Formula  Space group  Case  Method  Remark  Result
rhombohedral BiInSe2  R3m  positive charge carriers (holes)  r2SCAN+SOC  The undoped crystal's own electrons and holes change the coefficient by 10 μV/K or more up to 10¹⁸ per cm³ at 300 K, up to 10¹⁹ at 600 K and up to 10²⁰ at 900 K, and the second set's often at heavier doping and lower temperature too. Those values hang on the gap, and on giving electrons and holes the same relaxation time. r2SCAN usually makes a gap too narrow. HSE06 gives these bands a gap of 0.20 eV  maximum power factor divided by relaxation time at room temperature with a Seebeck coefficient magnitude of at least 100 μV/K 20 ×10¹⁰ W/(m K² s)
AgPSe3F6  C2/m  holes  HSE06+SOC  -  (S²σ/τ)_max at room temperature 5.6 ×10¹⁰ W/(m K² s); (S²σ/τ)_max at T = 600 K 13 ×10¹⁰ W/(m K² s); (S²σ/τ)_max at T = 900 K 19 ×10¹⁰ W/(m K² s)
Ag3TaS4  P-43m  electrons  r2SCAN+SOC  -  (S²σ/τ)_max at room temperature 13 ×10¹⁰ W/(m K² s); (S²σ/τ)_max at T = 600 K 21 ×10¹⁰ W/(m K² s); (S²σ/τ)_max at T = 900 K 23 ×10¹⁰ W/(m K² s)
monoclinic O8S2Te  C2/m  positive charge carriers (holes)  r2SCAN+SOC  The holes are so heavy that they may hop rather than move in bands, which the calculation assumes  (S²σ/τ)_max at room temperature 15 ×10¹⁰ W/(m K² s); (S²σ/τ)_max at T = 600 K 11 ×10¹⁰ W/(m K² s); (S²σ/τ)_max at T = 900 K 8.7 ×10¹⁰ W/(m K² s)
X2-O5Sc2Si  -  conduction electrons  r2SCAN+SOC  -  (S²σ/τ)_max at room temperature 8.1 ×10¹⁰ W/(m K² s); (S²σ/τ)_max at T = 600 K 10 ×10¹⁰ W/(m K² s); (S²σ/τ)_max at T = 900 K 11 ×10¹⁰ W/(m K² s)
InSbSe4  P2/m  electrons  HSE06+SOC  -  maximum power factor divided by relaxation time at 900 K with a Seebeck coefficient magnitude of at least 100 μV/K 18 ×10¹⁰ W/(m K² s)
orthorhombic As2Th  Pnma  positive charge carriers (holes)  r2SCAN+SOC  The undoped crystal's own electrons and holes change the coefficient by 10 μV/K or more up to 10²⁰ per cm³ at 300 K, up to 10²⁰ at 600 K and up to 10²⁰ at 900 K, and the second set's often at heavier doping and lower temperature too. Those values hang on the overlap, and on giving electrons and holes the same relaxation time. r2SCAN can close a real gap. HSE06 gives these bands no gap  (S²σ/τ)_max at room temperature 7.9 ×10¹⁰ W/(m K² s); (S²σ/τ)_max at T = 600 K 18 ×10¹⁰ W/(m K² s); (S²σ/τ)_max at T = 900 K 25 ×10¹⁰ W/(m K² s)
rhombohedral AlInSb2  R3m  positive charge carriers (holes)  HSE06+SOC  -  (S²σ/τ)_max at room temperature 4.2 ×10¹⁰ W/(m K² s); (S²σ/τ)_max at T = 600 K 14 ×10¹⁰ W/(m K² s); (S²σ/τ)_max at T = 900 K 27 ×10¹⁰ W/(m K² s)
cubic HfMg6S8  Fm-3m  positive charge carriers (holes)  HSE06+SOC  -  (S²σ/τ)_max at room temperature 13 ×10¹⁰ W/(m K² s); (S²σ/τ)_max at T = 600 K 37 ×10¹⁰ W/(m K² s); (S²σ/τ)_max at T = 900 K 56 ×10¹⁰ W/(m K² s)
orthorhombic O8P2W  Pnma  positive charge carriers (holes)  r2SCAN+SOC  The holes are so heavy that they may hop rather than move in bands, which the calculation assumes  (S²σ/τ)_max at room temperature 4.3 ×10¹⁰ W/(m K² s); (S²σ/τ)_max at T = 600 K 5.3 ×10¹⁰ W/(m K² s); (S²σ/τ)_max at T = 900 K 5.4 ×10¹⁰ W/(m K² s)
triclinic Ag2CdGa2S8Zn3  P1  conduction electrons  r2SCAN+SOC  -  (S²σ/τ)_max at room temperature 1.8 ×10¹⁰ W/(m K² s); (S²σ/τ)_max at T = 600 K 4.8 ×10¹⁰ W/(m K² s); (S²σ/τ)_max at T = 900 K 8.5 ×10¹⁰ W/(m K² s)
orthorhombic CrMgO4  Cmcm  conduction electrons  HSE06+SOC  -  (S²σ/τ)_max at room temperature 12 ×10¹⁰ W/(m K² s); (S²σ/τ)_max at T = 600 K 27 ×10¹⁰ W/(m K² s); (S²σ/τ)_max at T = 900 K 34 ×10¹⁰ W/(m K² s)